First-principles data

## a free-standing (10-10) film of 6 cation layers cut from wurtzite (P63mc) GaN, 2×1 cell, with 2 NH3 taken up on each face per 33 Å² cell
r2SCAN+rVV10 results
remark: not checked against measurements; sensitive to the arrangement of H
unsigned vacuum potential jump ΔV_vac between opposite faces: 0.00 eV
change in ionization potential relative to the bare film (from the bulk VBM, averaged over both surfaces): -0.72 eV

## amorphous HfAl2O5, reaction Al-O + HF → Al-F + H-O of one molecule with one Al-O bond, lowest found in a search over such bonds
PBE0-D3(BJ) on r2SCAN+rVV10 geometries results
remark: the same calculation in r2SCAN+rVV10 missed its lab check on reaction energies; a learned potential made the glass; the search is unsure in glasses with a metal; includes a lasting rearrangement of the glass
product-state energy with the free molecule plus empty glass as the zero of energy (negative = more stable): -1.50 eV

## gas-phase ligand-exchange reaction WF₆ + SiH₂Cl₂ → WHF₅ + SiHCl₂F
transition-state theory with Eckart tunneling on PBE0-D3(BJ)//ωB97X-D3(BJ) results
remark: not checked against measurements
log10 of the bimolecular rate constant in cm³/(molecule·s) at 100 °C (high-pressure limit): -28.8
log10 of the bimolecular rate constant in cm³/(molecule·s) at 200 °C (high-pressure limit): -25.8
log10 of the bimolecular rate constant in cm³/(molecule·s) at 300 °C (high-pressure limit): -23.9
log10 of the bimolecular rate constant in cm³/(molecule·s) at 400 °C (high-pressure limit): -22.5

## gaseous SiH(NsBu2), name: (di-sec-butylamido)hydridosilicon
ωB97M-V//ωB97X-D3(BJ) results
remark: not checked against measurements; more diffuse functions might bind the anion more
EA_adiab: 0.06 eV
anion vertical electron detachment energy (VEDE): 0.17 eV

## InGaZnO₄ quenched into the amorphous state at 3 K ps⁻¹, O atom (bonded to 1 In, 1 Ga and 2 Zn; 2.88 Å from the defect) at an O vacancy (charge +2; the missing O was bonded to 1 In, 2 Ga and 1 Zn; nearest metals In at 2.2 Å, Zn at 2.4 Å, Ga at 2.5 Å, Ga at 2.8 Å and In at 3.1 Å)
LAK on r2SCAN geometries results
remark: such values missed their lab check; a learned potential made the glass
¹⁷O C_Q: -1.58 MHz

## zinc-blende GaP, Hf substituting for Ga (Hf_{Ga}), defect charge +1, conc. 1E20 cm-3, temp. 300 K, relaxation-time approx., w/o free-carrier scattering
HSE06 (partly with r2SCAN force constants) + T-matrix and Boltzmann transport results
remark: the same calculation in r2SCAN missed its lab check on dopants that give free carriers; the defect's scattering is probably a little low; from a small supercell, whose images affect the defect strongly
upper cutoff frequency for 50% of the cumulative phonon thermal conductivity: 1.3 THz
mean free path below which phonons carry 50% of the heat: 440 nm

## monoclinic HfO₂ [P2₁/c], C–N defect pair (C_{O}–N_{O}), charge +2, at a 3-fold site of O, C1 symmetry, atom: the defect's C, with 1 N and 2 Hf as neighbours
DFT (r2SCAN) results
Einstein wavenumber ν̃_E in the stiffest direction with the remaining atoms held fixed: 1284 cm-1
ν̃_E (intermediate-stiffness axis, all other atoms fixed): 526 cm-1
Einstein wavenumber along the softest principal axis (all other atoms fixed): 369 cm-1

## InAs [F4̄3m], Na interstitial at the (111) intrinsic stacking fault, in the q = +1 charge state
PBEsol on rescaled r2SCAN geometries (VASP) results
remark: not checked against measurements; uncertain by about 0.005 eV from the potential step across the fault
minimum segregation energy over sites in the planar fault, for the side of the polar fault on which the defect has the lower energy, negative if bound to the fault: -0.275 eV

## isolated Te⁰–Ba⁰ atom pair, lowest-energy state found, with respect to the isolated atoms
scalar-relativistic MP2 results
remark: not checked against measurements
interaction energy at a separation of 0.4 Å: 7203.5 eV
interaction energy at a separation of 0.45 Å: 5163.5 eV
interaction energy at a separation of 0.5 Å: 3790.5 eV
interaction energy at a separation of 0.6 Å: 2091.2 eV
interaction energy at a separation of 0.7 Å: 1260.9 eV
interaction energy at a separation of 0.8 Å: 806.3 eV

## CH₃C(C)(CH₃)NH₂* → CH₃C(C)CH₃* + NH₂* on Ni(111)
harmonic transition-state theory on optB88-vdW//rev-vdW-DF2 results
remark: the same calculation in rev-vdW-DF2 missed its lab check on barriers
base-10 logarithm of the forward reaction rate constant in s⁻¹ at 200 °C: 2.9
base-10 logarithm of the forward reaction rate constant in s⁻¹ at 300 °C: 4.8
base-10 logarithm of the forward reaction rate constant in s⁻¹ at 400 °C: 6.1
log10 of the reverse reaction rate per site in s⁻¹ at unit coverages and 300 °C: 1.4

## an isolated pair of neutral B and W atoms, lowest electronic state found, relative to the separate atoms
scalar-relativistic ωB97M-V results
remark: not checked against measurements; lacks spin-orbit coupling, which matters here
interaction energy at a separation of 0.7 Å: 188.1 eV
interaction energy at a separation of 0.8 Å: 110.5 eV
interaction energy at a separation of 0.9 Å: 65.39 eV
interaction energy at a separation of 1 Å: 38.91 eV
interaction energy at a separation of 1.1 Å: 22.82 eV
interaction energy at a separation of 1.2 Å: 12.92 eV

## amorphous In-Ga-Zn oxide (In:Ga:Zn = 2:1:2), Ga atom (bonded to 5 O; 2.32 Å from the defect) at interstitial H (charge -1; as a hydroxyl; nearest metals Ga at 2.3 Å, In at 2.4 Å, Zn at 2.7 Å, In at 2.7 Å and Zn at 2.8 Å)
LAK on r2SCAN geometries results
remark: such values missed their lab check; a learned potential made the glass; it may ionize in a larger cell; metals trap two of the electrons, and in HSE06 such forms are almost never as stable as charge +1
⁷¹Ga QCC (C_Q): -41.5 MHz

## bare Ru(0001) slab, surface Ru atom (bonded to 9 Ru, and to O and C of the adsorbate; level with the adsorbate-free surface's top heavy atom; one of 2 alike) beside intact adsorbed CoCp(CO)2, θ = 0.99 nm⁻²
r2SCAN on r2SCAN+rVV10 geometries results
remark: at best metastable, as a reacted form is lower
Bader atomic charge q(Ru) in the electronic ground state: 0.19 e
QTAIM charge of Ru in the presence of the core hole, including the hole's charge: -0.12 e

## α-Al₂O₃, Cl–H defect pair (Cl_{O}–Hᵢ), charge +2, C1 symmetry, local vibrational mode: the highest of 3, mainly a stretch of O-H
DFT (r2SCAN) results
remark: rough, as the stretch pulls hard on its neighbours
harmonic wavenumber: 3308 cm-1
wavenumber ν̃ in the harmonic approximation for ²H on the defect's H site: 2409 cm-1
harmonic vibrational frequency with ¹⁸O substituted for ¹⁶O at an O site 0.99 Å from the defect H atom: 3298 cm-1

## Al [Fm3̄m], silicon replacing aluminum at the intrinsic stacking fault on the (111) plane, with respect to the same site in the bulk
r2SCAN (VASP) results
remark: not checked against measurements
E_site at d = 1.2 Å from the fault center (hexagonal layer): -0.043 eV
site energy at 3.5 Å from the fault center (cubic stacking): -0.002 eV
site energy at 5.8 Å from the fault center (cubic stacking): -0.016 eV
site energy at 10.4 Å from the fault center (cubic stacking): 0.004 eV

## electron-induced dipolar dissociation of gaseous IrOBr₄ into Br⁻ and IrOBr₃⁺
r2SCAN-D4//ωB97X-D3(BJ) results
remark: not checked against measurements
minimum energy thermochemically required for the reaction at 0 K: 7.04 eV

## gas-phase reaction Si(NHEt)(OMe)3 → SiH(OMe)3 + HN=CHMe
PBE0-D3(BJ) results
remark: not checked against measurements
reaction enthalpy change, ΔH_rxn (298 K): 171.1 kJ/mol
ΔS_rxn at 298 K and 1 bar: 179 J/(mol K)

## otherwise H-covered Si(110), reaction Si2H6(g) → Si2H5* + H* (dissociative adsorption; Si2H5 goes to the Ge atom and H to the Si atom) at two bonded surface atoms (bare Si and bare Ge), 1.25 nm² cell
r2SCAN+rVV10 results
transition-state interatomic distance of the Si–Ge bond made in the reaction: 2.88 Å
transition-state interatomic distance of the H–Si bond made in the reaction: 1.57 Å
d(Si–H) at the TS (bond cleaved): 1.80 Å
lower limit of the transition-state imaginary frequency: 155 cm-1

## gaseous Zr(NMe2)2(OH)2⁺, doublet, cation of: bis(dimethylamido)dihydroxozirconium
ωB97X-D3(BJ) results
zero-point vibrational energy: 5.138 eV

## the reaction SiH4* → SiH3* + H* on Mo(110) precovered with 3.6 Br per nm², 1.12 nm² cell
RPBE//rev-vdW-DF2 results
remark: the clean surface's value is doubtful
TS energy shift, covered minus clean surface, gas-referenced: 0.45 eV

## AlTa₂C [P6₃/mmc], Wᵢ diffusion
RPBE on r2SCAN geometries results
remark: not checked against measurements
in-plane migration barrier, (001) plane: 0.99 eV
upper-bound activation energy for migration in three dimensions: 8.50 eV
dissolution energy of W at the rate-limiting saddle point (reference: bulk tungsten): 4.10 eV

## aluminum at a coherent Σ3 (111)[11̄0] twin boundary in face-centered cubic copper, substitutional solute on the Cu site, 3.01 atoms nm⁻²
LAK + Landauer transport results
remark: the same calculation in r2SCAN missed its lab check on pure metals' clean boundaries; the solute hardly binds there; the solute's site lies off the boundary plane; may not be converged
increase in resistance-area product over the clean boundary: 0.0431 fΩ m²
area-specific resistance: 0.0687 fΩ m²
mean electron reflectance: 7.12 %
conductance per area from the Landauer formula: 1.036 ×10¹⁵ S/m²

## the reaction CH3COH* → CH2COH* + H* on Rh(111)
RPBE//rev-vdW-DF2 results
remark: not checked against measurements
reaction energy relative to isolated adsorbed species, without coadsorbate interactions: 0.17 eV

## gaseous Te(SiMe3)2, name: bis(trimethylsilyl)tellurium
PBE0-D3(BJ)//ωB97X-D3(BJ) results
remark: not checked against measurements
IP_vert: 7.57 eV
AIE: 7.25 eV

## the aqueous cleavage of the Si-C bond of SiF-CH2 at a corner of the cage Si4(CH2)6, whose other corners bear H (a cluster model of SiC) by HF2⁻, 3 further explicit waters, etchant at 1 mol/L, associative path
PBE0-D3(BJ)/SMD//B3LYP-D4 results
remark: this method missed its lab check
effective activation Gibbs energy at 25 °C (maximum rise above the lowest preceding minimum, reactants included): 166.8 kJ/mol
log10 of the Eyring rate constant per bond (s⁻¹) at 25 °C and 1 M etchant: -16.4

## Σ5 (430)/(100)[001] asymmetric tilt grain boundary in diamond-cubic C
DFT (PBEsol) results
remark: not checked against measurements
GB energy: 2.835 J m-2

## alpha-Sb₂Te₃, H substituting for Te (H_{Te}), 6c site, 3-fold coordinated by antimony, average site–Sb distance 3.00 Å
DD-RSH-CAM results
remark: this charge state isn't settled
d_NN(H–Sb) at q = +1: 1.75 Å
off-center distance of the H dopant, charge state +1: 1.23 Å
d_NN(H–Sb) at q = -1: 1.73 Å
off-center distance of the H dopant, charge state -1: 1.41 Å

## gaseous GaH3(AsH3), name: (arsine)trihydridogallium
ωB97M-V without VV10//ωB97X-D3(BJ) results
remark: not checked against measurements
isotropic static electronic polarizability: 10.5 Å^3

## a free-standing (101) film of 8 cation layers cut from polar orthorhombic (Pca21) ZrO2, polar axis c, 1×2 cell, with 1 × (O²⁻ added on the positive face and O²⁻ taken off on the negative face) per 74 Å² cell
r2SCAN+rVV10 results
remark: not checked against measurements
cation interlayer relaxation Δd_7,8 vs. bulk (counted from the P+ surface): -8.4 %

## GaAs [F4̄3m], 3-layer microtwin on (111), both boundaries taken together
PBEsol on r2SCAN geometries results
change in electron potential energy across the fault in the direction of the cation face: -0.003 eV

## one Sn atom replacing one Si atom 3.1 Å under the Si-terminated (111) face of TiSi₂ in the C54 structure, axes chosen so that a < b < c
r2SCAN+rVV10 on rescaled rev-vdW-DF2 geometries results
remark: the same calculation in rev-vdW-DF2 missed its lab check on pure metals; the clean surface is partly reconstructed
substitution energy E_sub (Sn from solid α-Sn, Si to solid Si): 1.27 eV
seg. energy (ref. like site at depth 4.4 Å, negative favors this site): -0.08 eV

## gas-phase reaction [SrCl2]2 → 2 SrCl2
a collision-limit estimate on CCSD(T)//PBE0-D3(BJ) results
remark: not checked against measurements
log10 of an upper bound on the high-pressure rate constant in s⁻¹ at 200 °C: -9.0
log10 of an upper bound on the high-pressure rate constant in s⁻¹ at 300 °C: -4.2
log10 of an upper bound on the high-pressure rate constant in s⁻¹ at 400 °C: -0.8